DFT results

[r2SCAN with HSE06 band edges] monoclinic BaHf2O5 (C2/m), Hf antisite on the Ba site (HfBa), 4i site at (0.15, 0, 0.5), under the growth conditions most favorable for the defect (remark: further charges may be stable): E_f(q = +2, E_F = E_VBM) = -7.15 eV, E_f(q = +1, E_F = E_VBM) = -2.89 eV
[r2SCAN with HSE06 band edges] La2W2O9 (P-1), O vacancy, site 2i at 0.18 0.53 0.9, in the growth that favours it most (remark: further charges may be stable): E_f(q = +2, E_F = E_VBM) = -5.48 eV, E_f(q = +1, E_F = E_VBM) = -2.02 eV, E_f(q = 0, E_F = E_VBM) = 2.41 eV
[r2SCAN+rVV10 with HSE06 band edges] Cs2CdSn3Se8 (P212121), F on Se's site, site 4a at 0.24 0.63 0.16, in the growth that favours it most (remark: further charges may be stable): E_f(q = +1, E_F = E_VBM) = -0.14 eV, E_f(q = -1, E_F = E_VBM) = 2.88 eV
[r2SCAN+rVV10 with HSE06 band edges] orthorhombic Cd3TeS2 (Fdd2), Te-site N (NTe), optimal growth conditions for forming the defect (remark: further charges may be stable): E_f(q = +1, E_F = E_VBM) = 4.19 eV, E_f(q = 0, E_F = E_VBM) = 3.50 eV, E_f(q = -1, E_F = E_VBM) = 3.71 eV